Task: estimate the r2SCAN+rVV10 result for cubic zinc-blende Al0.67Sc0.33N with 4.17% of the cations substituted by Mg and 4.17% by Ti (stress-free, one quasi-random Al28Sc16Ti2Mg2N48 cell) (remark: not checked against measurements).
Answer: energy relative to the wurtzite phase 115.3 meV per formula unit

Q: What does r2SCAN+rVV10 give for GaN:Mg,Mo (12.5 and 4.17 cat%, respectively), layered hexagonal structure with the layers fixed flat (stress-free, one quasi-random Ga40Mg6Mo2N48 cell) (remark: not checked against measurements)?
A: The energy relative to the wurtzite phase is 331.5 meV per formula unit.

Task: estimate the DFT-r2SCAN result for ZnO with 33.3% cation-site Mn doping in the layered-hexagonal (h-BN-type) phase, layers held planar (stress-free, one quasi-random Zn32Mn16O48 cell) (remark: not checked against measurements; an electronic state is unsure; a structure has almost no gap, so the k-mesh may be too coarse; sensitive to the k-mesh or electronic state).
Answer: energy relative to the wurtzite phase 82.3 meV per formula unit

Q: What does r2SCAN+rVV10 give for rock salt-type AlN:Ca,Sn (16.7% Ca, 16.7% Sn, relative to all cations) (stress-free, one quasi-random Al32Ca8Sn8N48 cell) (remark: this method missed its lab check)?
A: The energy relative to the wurtzite phase is 330.3 meV per formula unit.